Simulation summary

With MACE-MPA-0 (machine-learned potential), we obtain for Mg₂SrAsP [Cmmm, No. 65] an E_f of -0.82 eV atom⁻¹. Calculations on Ag₂ThNa₂Se₄ [C2/m, No. 12] with SevenNet-0 (machine-learned potential) yield a bulk modulus B0 of 26 GPa.